scission of surface-bound Al(CH3)3 into surface-bound Al(CH3)2 and CH3 on Mo(110) predosed with F to 10.7 atoms/nm², 1.12 nm² cell by harmonic transition-state theory on r2SCAN+rVV10//rev-vdW-DF2 (remark: the same calculation in rev-vdW-DF2 missed its lab check on clean surfaces' barriers; the layer has a lower arrangement that the search missed; the saddle has no imaginary mode on a rigid slab; the layer rearranges into a higher form than its reference, and a lower one may exist; may be too fast, as any rise to the separated fragments isn't counted) → log10 of the unblocked reaction probability per gas-surface encounter at 300 °C (no blocking by the layer) 0.0
reaction Rh(acac)(cod)* → Rh(acac)* + cod* on Rh(111) precovered with 10.2 Si per nm², 1.57 nm² cell, acac: acetylacetonate, cod: 1,5-cyclooctadiene by harmonic transition-state theory on optB88-vdW//rev-vdW-DF2 (remark: the same calculation in rev-vdW-DF2 missed its lab check on clean surfaces' barriers; the barrier may be far too high, as the path may not begin at the reactant's lowest pose; the surface itself rearranges; only an estimate, as no saddle converged; may be too fast, as any rise to the separated fragments isn't counted) → log10 γ at 300 °C, γ = reaction probability per gas-surface collision 0.0
reaction AlH3(N(CH3)3)* → AlH3* + N(CH3)3* on Al-terminated θ-CuAl2(001) precovered with 21.9 Cu per nm², 1.46 nm² cell by harmonic transition-state theory on r2SCAN+rVV10//rev-vdW-DF2 (remark: the same calculation in rev-vdW-DF2 missed its lab check on clean surfaces' barriers; the layer has a lower arrangement that the search missed; the barrier may be far too high, as the path may not begin at the reactant's lowest pose; the surface itself rearranges; counts from the reactant's rearranged layer; the top may be too high, as its layer is in a higher form than the reactant's; the layer is metastable; may be too fast, as any rise to the separated fragments isn't counted) → log10 γ at 300 °C, γ = reaction probability per gas-surface collision 0.0
the reaction chd* → cyclo[CH2CHCHCHCHCH]* + H* on Ru(0001) precovered with 9.8 O per nm², 1.02 nm² cell, chd: 1,3-cyclohexadiene by harmonic transition-state theory on r2SCAN+rVV10//rev-vdW-DF2 (remark: the same calculation in rev-vdW-DF2 missed its lab check on clean surfaces' barriers; any barrier to entering the layer is left out) → log10 of the unblocked reaction probability per gas-surface encounter at 300 °C (no blocking by the layer) 0.0